{"compound": "orthorhombic Ge₂Mo", "system": "(001) face, 4.3 Å film", "method": "rev-vdW-DF2", "DOS within ~0.2 eV of EF [states/eV per atom]": 0.848}
{"compound": "cuprite Cu₂O", "system": "N incorporated on the O sublattice, 1 in 8", "method": "PBE", "a-axis lattice constant [angstrom]": 4.291, "average distance from the impurity site to the 4 nearest atoms [angstrom]": 1.816, "volumetric strain based on volume per atom [%]": -0.534}
{"compound": "Co4NiSi10", "space_group": "P-1", "system": "Ir substituting for Co (site 2 of 2), 1 in 8", "method": "PBEsol", "DOS within ~0.4 eV of EF [states/eV per atom]": 0.295}
{"compound": "rock-salt LaSe", "space_group": "Fm-3m", "system": "neutral La interstitial, 32-atom cell", "method": "vdW-DF2", "DOS within ~0.4 eV of EF [states/eV per atom]": 0.656}
{"compound": "rhombohedral Bi₂GeTe₄", "space_group": "No. 166", "system": "2D slab, 1 layer", "method": "PBE", "ionization potential [eV]": 5.16}
{"compound": "orthorhombic O₄PbSn₃", "space_group": "No. 38", "system": "2D slab, 2 layers", "method": "PBE+D3(BJ)", "hole eff. mass (directional harmonic avg.) [m_e]": 2.320}
{"compound": "RuIr", "space_group": "R-3m", "system": "(11-20) surface, 6.7 Å film", "method": "rev-vdW-DF2", "DOS within ~0.2 eV of EF [states/eV per atom]": 1.334}
{"compound": "cubic Co₄MoNb", "space_group": "No. 216", "system": "Ta incorporated on the Nb sublattice, 1 in 4", "method": "WC", "DOS within ~0.4 eV of EF [states/eV per atom]": 1.640}